Computed values

When a δ-Ni$_2$Si(100) slab with one atom of its terminating Ni plane replaced by Sc (cell edges b₀ < a₀ < c₀) is calculated with r2SCAN+rVV10 on rescaled rev-vdW-DF2 geometries (remark: the same calculation in rev-vdW-DF2 missed its lab check on pure metals), the segregation energy (from the like site 4.4 Å deep, negative if this site is favored) is -1.48 eV.